r²SCAN+U gives Mg2AlCr2F15 (space group P1) a ρ of 2.98 g/cm^3 and an E_hull (compound itself excluded from the hull) of 37 meV atom⁻¹.